First-principles data

We ran PBEsol on a rhombohedral VTiCN(11-20) slab (R3m) (film thickness 7.4 Å) and found that its surface energy σ is 3.13 J m-2. When a rhombohedral In2CS(11-20) slab (R3m) (film thickness 5.8 Å) is calculated with PBE, the surface energy σ is 0.81 J m-2. We ran vdW-DF-cx on a B2 cobalt aluminide(110) slab (Pm-3m) (film thickness 12.0 Å) (remark: doubtful: it includes the strain energy of another functional's geometry) and found that its surface energy σ is 2.55 J m-2. When a monoclinic CoIr2(001) slab (C2/c) (film thickness 6.5 Å) is calculated with r2SCAN (remark: doubtful: it includes the strain energy of another functional's geometry), the surface energy σ is 2.12 J m-2. We ran r2SCAN on an α-cristobalite-like carbon dioxide(100) slab (film thickness 9.9 Å) and found that its surface energy σ is 0.13 J m-2. When a tetragonal ordered Zr0.5Ti0.5O2(100) slab (I-4m2) (film thickness 3.9 Å) is calculated with PBE (remark: doubtful: it includes the strain energy of another functional's geometry), the surface energy σ is 0.61 J m-2. When a cubic NbCd3(111) slab (Pm-3m) (film thickness 12.2 Å) is calculated with BLYP (remark: doubtful: it includes the strain energy of another functional's geometry), the surface energy σ is 1.01 J m-2. When a monoclinic Ir3Rh(010) slab (C2/m) (film thickness 6.8 Å) is calculated with LDA (remark: doubtful: it includes the strain energy of another functional's geometry), the surface energy σ is 3.85 J m-2. When a monoclinic HfWN2O2(010) slab (Pc) (film thickness 10.1 Å) is calculated with PBEsol, the surface energy σ is 0.66 J m-2. We ran PBEsol on a bcc iron(111) slab (film thickness 7.2 Å) and found that its surface energy σ is 3.22 J m-2. In experiments on Fe (bcc, Im-3m), the mean surface energy is 2.1 J/m². We ran SevenNet-l3i5 (machine-learned potential) on a ferroelectric LN(11-20) slab (R3c) (film thickness 7.6 Å) and found that its surface energy σ is 0.94 J m-2. We ran AM05 on the (100) surface of AgCuIn4 (I422) (10.2 Å film) (remark: doubtful: it includes the strain energy of another functional's geometry) and found that its surface energy σ is 0.73 J m-2. We ran r2SCAN on the (100) surface of Pd2GeSi (P21) (4.9 Å film) (remark: doubtful: it includes the strain energy of another functional's geometry) and found that its surface energy σ is 0.58 J m-2. We ran PBE on a rhombohedral CoNiSi4(11-20) slab (R-3m) (film thickness 7.6 Å) and found that its surface energy σ is 1.47 J m-2. When a t-hafnia(100) slab (film thickness 8.9 Å) is calculated with PBEsol, the surface energy σ is 1.65 J m-2. When a CuPt-ordered GaP0.5As0.5(11-20) slab (film thickness 8.0 Å) is calculated with r2SCAN, the surface energy σ is 0.78 J m-2. We ran PET-OMat-S (machine-learned potential) on the (11-20) surface of CoNiCu (P3m1) (6.3 Å film) and found that its surface energy σ is 2.18 J m-2. When a trigonal In3As2Sb(11-20) slab (P3m1) (film thickness 6.6 Å) is calculated with PET-OMat-S (machine-learned potential), the surface energy σ is 0.41 J m-2. We ran MS2 on a monoclinic ordered Ga0.8Al0.2As(11-20) slab (Cm) (film thickness 6.0 Å) (remark: doubtful: it includes the strain energy of another functional's geometry) and found that its surface energy σ is 0.78 J m-2. When a tetragonal LaCu2Si2(100) slab (I4/mmm) (film thickness 6.2 Å) is calculated with PET-MAD-S 1.6 (machine-learned potential), the surface energy σ is 1.44 J m-2. When an orthorhombic Ni4As3Bi(100) slab (Imm2) (film thickness 9.2 Å) is calculated with LDA (remark: doubtful: it includes the strain energy of another functional's geometry), the surface energy σ is 1.12 J m-2. We ran LDA on a rhombohedral Al2CS(11-20) slab (R3m) (film thickness 13.8 Å) (remark: doubtful: it includes the strain energy of another functional's geometry) and found that its surface energy σ is 1.36 J m-2. When the (10-10) surface of SrAs (P-62m) (14.3 Å film) is calculated with PBE (remark: doubtful: it includes the strain energy of another functional's geometry), the surface energy σ is 0.90 J m-2. When an orthorhombic LiBi2(010) slab (Cmcm) (film thickness 7.6 Å) is calculated with rVV10 (remark: doubtful: it includes the strain energy of another functional's geometry), the surface energy σ is 0.40 J m-2. When a rhombohedral ordered AlP0.2As0.8(11-20) slab (R3m) (film thickness 8.0 Å) is calculated with MACE-MPA-0 (machine-learned potential), the surface energy σ is 0.66 J m-2. We ran PBEsol on an orthorhombic ordered PtGe0.5Si0.5(100) slab (Pmma) (film thickness 7.4 Å) and found that its surface energy σ is 0.84 J m-2. We ran PBEsol on a rhombohedral RbO3Br(11-20) slab (R3m) (film thickness 6.1 Å) and found that its surface energy σ is 0.17 J m-2. We ran MACE-MPA-0 (machine-learned potential) on the (10-11) surface of NiAl (P6/mmm) (7.6 Å film) and found that its surface energy σ is 2.01 J m-2. We ran PBE on a trigonal In2AlAs3(11-20) slab (P3m1) (film thickness 6.4 Å) and found that its surface energy σ is 0.52 J m-2. We ran PBEsol on the (0001) surface of MgNi4S6 (R-3) (10.7 Å film) and found that its surface energy σ is 0.99 J m-2. We ran r2SCAN on a rhombohedral Al2NP(11-20) slab (R3m) (film thickness 10.3 Å) (remark: doubtful: it includes the strain energy of another functional's geometry) and found that its surface energy σ is 0.42 J m-2. We ran PBE+D4+U on the (010) surface of Mg4ZnO5 (Immm) (8.4 Å film) (remark: doubtful: it includes the strain energy of another functional's geometry) and found that its surface energy σ is 1.11 J m-2.